At the DFT-PBEsol level, the band of the antisymmetric C-H stretch of CH3 bonded to N (the lower in wavenumber of 2 such; 6 modes per cell) at the reacting site after the step O-H* + HfCp(NMe2)3 → O-Hf(NMe2)3* + CpH on hydroxylated (101) face of α-cristobalite SiO2 with 4.9 OH nm⁻² present as single silanols (1.6 nm² cell) (remark: not checked against measurements; the product may have lower forms) shows an infrared intensity (per cell, field normal to the surface) of 51 km/mol.